Simulation summary

Formula  System  Functional  Remark  ΔE_TS relative to the clean surface (gas-phase reference for both) [eV]
reaction Ir(cod)(Cp)* → Ir(Cp)* + cod* on Ir(111) precovered with 5.6 NH per nm²  1.61 nm² cell, cod: 1,5-cyclooctadiene  r2SCAN+rVV10//rev-vdW-DF2  the same calculation in rev-vdW-DF2 missed its lab check on clean surfaces' barriers; the layer has a lower arrangement that the search missed; the search may have missed a lower arrangement of the layer; DFT didn't follow the whole path; it binds differently on the clean surface; the clean surface's value is doubtful  0.90
MoCl5* → MoCl4* + Cl* on Mo(321) already carrying 7.2 × 10¹⁴ CH3/cm²  A = 1.11 nm²  RPBE//rev-vdW-DF2  the layer rearranges into a higher form than its reference, and a lower one may exist; the search may have missed a lower arrangement of the layer; the clean surface's value is doubtful  5.76
reaction HI* → H* + I* on Ru(0001) precovered with 1.3 dmpd per nm²  1.59 nm² cell, dmpd: 2,4-dimethylpentadienyl  rev-vdW-DF2  this method missed its lab check on clean surfaces' barriers; the clean surface's value is doubtful; the saddle is mainly another motion than the bond's breaking; the clean surface's cell may differ in width  0.20
Rh(hfac)(CO)2* → Rh(CF3C(O)CC(CF3)O)(CO)2* + H* on Rh(211) with 5.6 O atoms nm⁻² preadsorbed  1.78 nm² cell, hfac: hexafluoroacetylacetonate  rev-vdW-DF2  this method missed its lab check on clean surfaces' barriers; it binds differently on the clean surface  1.94
H2* → 2 H* on silicon-terminated Mo3Si(110) precovered with 8.9 silicon atoms per square nanometre  A = 1.35 nm²  optB88-vdW//rev-vdW-DF2  the same calculation in rev-vdW-DF2 missed its lab check on clean surfaces' barriers; DFT didn't follow the whole path; it binds differently on the clean surface  0.42
the reaction Pt(CH3)3(Cp)* → Pt(cyclo[CCHCHCHCH])(CH3)3* + H* on Si-terminated PtSi(011) (axes b < a < c) precovered with 3.8 N(CH3)2 per nm²  1.58 nm² cell  RPBE//rev-vdW-DF2  it binds differently on the clean surface  1.43
elementary step NiCl2* → NiCl* + Cl* on NiSi(111) (Ni/Si termination, I precoverage 5.2 nm⁻²)  A = 1.16 nm²  RPBE//rev-vdW-DF2  the barrier may be too high, as the path starts above the reactants' lowest state; the saddle has no imaginary mode on a rigid slab; the layer rearranges into a higher form than its reference, and a lower one may exist; the saddle is mainly another motion than the bond's breaking  2.01